DFT results

substitutionally Mo-doped Zn<sub>2</sub>SnO<sub>4</sub> (P<sub>4122</sub>) (12.5% of Sn sites, 1.5×10²¹ cm⁻³) (periodic array of neutral dopants, at the undoped r2SCAN lattice, no spin-orbit coupling) was studied in TASK on r²SCAN geometries (remark: not checked against measurements), where its total spin moment per impurity equals 2 μ_B, its on-site magnetic moment of molybdenum equals 1.80 μ_B and its local magnetic moment on the neighbors of Mo equals -0.04 μ_B.
Within TASK on r²SCAN geometries, CdTe (F-43m) with Cu replacing 6.25% of the Cd atoms (9.0×10²⁰ cm⁻³) (periodic array of neutral dopants, at the undoped r2SCAN+rVV10 lattice, no spin-orbit coupling) (remark: not checked against measurements) is found to have a total spin moment per impurity of 0.35 μ_B, an on-site magnetic moment of copper of 0.07 μ_B and a local magnetic moment on the neighbors of Cu of 0.13 μ_B.
Within TASK on r²SCAN geometries, SiGe (F-43m) with V on 6.25% of the Ge sites (1.5×10²¹ cm⁻³) (ordered alloy, periodic array of neutral dopants, at the undoped r2SCAN lattice, no spin-orbit coupling) (remark: not checked against measurements) is found to have a total spin moment per impurity of 2.75 μ_B, an on-site magnetic moment of vanadium of 2.40 μ_B and a local magnetic moment on the neighbors of V of -0.15 μ_B.
Within TASK on r²SCAN+rVV10 geometries, 2H-MoTe<sub>2</sub> (P63/mmc) with a substitutional F_Te density of 2.6×10²⁰ cm⁻³ (1% of the Te sublattice) (bulk layered crystal, periodic array of neutral dopants, at the undoped r2SCAN+rVV10 lattice, site symmetry m, no spin-orbit coupling) (remark: not checked against measurements; another form is close in energy, and other methods may prefer it) is found to have a total spin moment per impurity of 1 μ_B, an on-site magnetic moment of fluorine of 0.03 μ_B and a local magnetic moment on the neighbors of F of 1.22 μ_B.
Within r²SCAN on r²SCAN+rVV10 geometries, 2H-WS2 (P63/mmc) with Fe on 4.17% of the W sites (7.7×10²⁰ cm⁻³) (bulk layered crystal, periodic array of neutral dopants, at the undoped r2SCAN+rVV10 lattice, site symmetry -6m2, no spin-orbit coupling) (remark: not checked against measurements; another form is close in energy, and other methods may prefer it) is found to have a total spin moment per impurity of 2.01 μ_B, an on-site magnetic moment of iron of 3.13 μ_B and a local magnetic moment on the neighbors of Fe of 0.31 μ_B.
Within TASK on r²SCAN geometries, AlAs (F-43m) with O replacing 3.12% of the As atoms (6.8×10²⁰ cm⁻³) (periodic array of neutral dopants, at the undoped r2SCAN lattice, site symmetry 3m, no spin-orbit coupling) (remark: not checked against measurements) is found to have a total spin moment per impurity of 1 μ_B, an on-site magnetic moment of oxygen of 0.04 μ_B and a local magnetic moment on the neighbors of O of 0.22 μ_B.
Within DFT-r2SCAN, cubic SrTiO3 (Pm-3m) with Mo on 3.7% of the Ti sites (6.2×10²⁰ cm⁻³) (periodic array of neutral dopants, at the undoped r2SCAN lattice, site symmetry 4/mmm, no spin-orbit coupling) (remark: not checked against measurements; another form is close in energy, and other methods may prefer it; its carriers are neither clearly free nor bound) is found to have a total spin moment per impurity of 2 μ_B, an on-site magnetic moment of molybdenum of 1.19 μ_B and a local magnetic moment on the neighbors of Mo of 0.04 μ_B.
2H-MoSe<sub>2</sub> (P63/mmc) with a substitutional Re_Mo density of 6.7×10²⁰ cm⁻³ (4.17% of the Mo sublattice) (bulk layered crystal, periodic array of neutral dopants, at the undoped r2SCAN+rVV10 lattice, no spin-orbit coupling) was studied in LAK on r²SCAN+rVV10 geometries (remark: not checked against measurements), where its total spin moment per impurity equals 0.61 μ_B, its on-site magnetic moment of rhenium equals 0.32 μ_B and its local magnetic moment on the neighbors of Re equals 0.01 μ_B.
2H-WSe<sub>2</sub> (P63/mmc) with a substitutional Fe_W density of 6.7×10²⁰ cm⁻³ (4.17% of the W sublattice) (bulk layered crystal, periodic array of neutral dopants, at the undoped r2SCAN+rVV10 lattice, site symmetry -6m2, no spin-orbit coupling) was studied in LAK on r²SCAN+rVV10 geometries (remark: not checked against measurements; another form is close in energy, and other methods may prefer it), where its total spin moment per impurity equals 2 μ_B, its on-site magnetic moment of iron equals 3.38 μ_B and its local magnetic moment on the neighbors of Fe equals 0.48 μ_B.
HfS<sub>2</sub>(P-3m1):Nb_Hf 4.17%, 6.2×10²⁰ cm⁻³ (bulk layered crystal, periodic array of neutral dopants, at the undoped r2SCAN+rVV10 lattice, site symmetry 2/m, no spin-orbit coupling) was studied in TASK on r²SCAN+rVV10 geometries (remark: not checked against measurements; another form is close in energy, and other methods may prefer it), where its total spin moment per impurity equals 1 μ_B, its on-site magnetic moment of niobium equals 0.71 μ_B and its local magnetic moment on the neighbors of Nb equals -0.04 μ_B.
Within HSE06 on r²SCAN geometries, MgZnO<sub>2</sub> (Pmc2₁) with 12.5% Mo substitution for Zn (2.6×10²¹ cm⁻³) (ordered alloy, periodic array of neutral dopants, at the undoped r2SCAN lattice, site symmetry m, no spin-orbit coupling) (remark: not checked against measurements; the host is distorted throughout the cell; another form is close in energy, and other methods may prefer it) is found to have a total spin moment per impurity of 2 μ_B, an on-site magnetic moment of molybdenum of 1.66 μ_B and a local magnetic moment on the neighbors of Mo of 0.09 μ_B.
InGaZnO<sub>4</sub> (space group R3m) with 6.25% Pb substitution on the Ga sublattice (7.7×10²⁰ cm⁻³) (crystal with Ga and Zn in separate layers, periodic array of neutral dopants, at the undoped r2SCAN lattice, no spin-orbit coupling) was studied in TASK on r²SCAN geometries (remark: not checked against measurements), where its total spin moment per impurity equals 1 μ_B, its on-site magnetic moment of lead equals 0.31 μ_B and its local magnetic moment on the neighbors of Pb equals 0.58 μ_B.
2H-MoSe2 (P63/mmc) with Cl on 2.08% of the Se sites (6.7×10²⁰ cm⁻³) (bulk layered crystal, periodic array of neutral dopants, at the undoped r2SCAN+rVV10 lattice, site symmetry 3m, no spin-orbit coupling) was studied in TASK on r²SCAN+rVV10 geometries (remark: not checked against measurements; another form is close in energy, and other methods may prefer it; its carriers are neither clearly free nor bound), where its total spin moment per impurity equals 0.97 μ_B, its on-site magnetic moment of chlorine equals 0.03 μ_B and its local magnetic moment on the neighbors of Cl equals 0.98 μ_B.
Within LAK on r²SCAN geometries, BP (F-43m) with O on 3.12% of the P sites (1.3×10²¹ cm⁻³) (periodic array of neutral dopants, at the undoped r2SCAN lattice, site symmetry 3m, no spin-orbit coupling) (remark: not checked against measurements) is found to have a total spin moment per impurity of 1 μ_B, an on-site magnetic moment of oxygen of 0.04 μ_B and a local magnetic moment on the neighbors of O of 0.34 μ_B.
2H-MoS<sub>2</sub> (P63/mmc) with a substitutional Br_S density of 7.7×10²⁰ cm⁻³ (2.08% of the S sublattice) (bulk layered crystal, periodic array of neutral dopants, at the undoped r2SCAN+rVV10 lattice, site symmetry 3m, no spin-orbit coupling) was studied in r²SCAN on r²SCAN+rVV10 geometries (remark: not checked against measurements; another form is close in energy, and other methods may prefer it; its carriers are neither clearly free nor bound), where its total spin moment per impurity equals 0.87 μ_B, its on-site magnetic moment of bromine equals 0.04 μ_B and its local magnetic moment on the neighbors of Br equals 0.67 μ_B.
Within TASK on r²SCAN geometries, α-Ga<sub>2</sub>O<sub>3</sub> (R-3c) containing 1.3×10²¹ cm⁻³ substitutional Mo on Ga sites (3.12% site fraction) (periodic array of neutral dopants, at the undoped r2SCAN lattice, no spin-orbit coupling) (remark: not checked against measurements) is found to have a total spin moment per impurity of 3 μ_B, an on-site magnetic moment of molybdenum of 2.61 μ_B and a local magnetic moment on the neighbors of Mo of 0.00 μ_B.
Within DFT-r2SCAN, the P63mc phase of AlN incorporating 1.3×10²¹ S atoms per cm³ in place of 2.78% of its N atoms (periodic array of neutral dopants, at the undoped r2SCAN lattice, site symmetry m, no spin-orbit coupling) (remark: not checked against measurements) is found to have a total spin moment per impurity of 1 μ_B, an on-site magnetic moment of sulfur of 0.00 μ_B and a local magnetic moment on the neighbors of S of 0.11 μ_B.
Within HSE06 on r²SCAN geometries, Ge-substituted AlAs (F-43m, Al-site dopant fraction 6.25%, dopant concentration 1.4×10²¹ cm⁻³) (periodic array of neutral dopants, at the undoped r2SCAN lattice, no spin-orbit coupling) (remark: not checked against measurements) is found to have a total spin moment per impurity of 0.96 μ_B, an on-site magnetic moment of germanium of 0.15 μ_B and a local magnetic moment on the neighbors of Ge of 0.24 μ_B.
silicon-doped cubic BN (space group F-43m), 6.25% N-site substitution, 5.3×10²¹ cm⁻³ (periodic array of neutral dopants, at the undoped r2SCAN lattice, site symmetry -43m, no spin-orbit coupling) was studied in DFT-r2SCAN (remark: not checked against measurements; another form is close in energy, and other methods may prefer it; its carriers are neither clearly free nor bound), where its total spin moment per impurity equals 0.99 μ_B, its on-site magnetic moment of silicon equals 0.21 μ_B and its local magnetic moment on the neighbors of Si equals 0.27 μ_B.
Within HSE06 on r²SCAN geometries, cubic BN (F-43m) with Si on 1.56% of the N sites (1.3×10²¹ cm⁻³) (periodic array of neutral dopants, at the undoped r2SCAN lattice, site symmetry 3m, no spin-orbit coupling) (remark: not checked against measurements; another form is close in energy, and other methods may prefer it) is found to have a total spin moment per impurity of 1 μ_B, an on-site magnetic moment of silicon of 0.21 μ_B and a local magnetic moment on the neighbors of Si of 0.29 μ_B.
substitutionally Ta-doped Zn<sub>2</sub>SnO<sub>4</sub> (P<sub>4122</sub>) (12.5% of Zn sites, 3.1×10²¹ cm⁻³) (periodic array of neutral dopants, site beside 6 O, at the undoped r2SCAN lattice, site symmetry 1, no spin-orbit coupling) was studied in HSE06 on r²SCAN geometries (remark: not checked against measurements), where its total spin moment per impurity equals 1 μ_B, its on-site magnetic moment of tantalum equals 0.70 μ_B and its local magnetic moment on the neighbors of Ta equals 0.04 μ_B.
Within HSE06 on r²SCAN geometries, α-Ga2O3 (R-3c) with Nb on 6.25% of the Ga sites (2.6×10²¹ cm⁻³) (periodic array of neutral dopants, at the undoped r2SCAN lattice, no spin-orbit coupling) (remark: not checked against measurements) is found to have a total spin moment per impurity of 2 μ_B, an on-site magnetic moment of niobium of 1.52 μ_B and a local magnetic moment on the neighbors of Nb of 0.04 μ_B.
InAlP<sub>2</sub> (P-4m2) with 1.56% Ge substitution for P (3.4×10²⁰ cm⁻³) (ordered alloy, periodic array of neutral dopants, at the undoped r2SCAN lattice, no spin-orbit coupling) was studied in TASK on r²SCAN geometries (remark: not checked against measurements), where its total spin moment per impurity equals 1 μ_B, its on-site magnetic moment of germanium equals 0.22 μ_B and its local magnetic moment on the neighbors of Ge equals 0.10 μ_B.
2H-WS<sub>2</sub> (P63/mmc) with a substitutional Mn_W density of 7.7×10²⁰ cm⁻³ (4.17% of the W sublattice) (bulk layered crystal, periodic array of neutral dopants, at the undoped r2SCAN+rVV10 lattice, site symmetry mm2, no spin-orbit coupling) was studied in r²SCAN on r²SCAN+rVV10 geometries (remark: not checked against measurements; another form is close in energy, and other methods may prefer it), where its total spin moment per impurity equals 1 μ_B, its on-site magnetic moment of manganese equals 1.83 μ_B and its local magnetic moment on the neighbors of Mn equals -0.25 μ_B.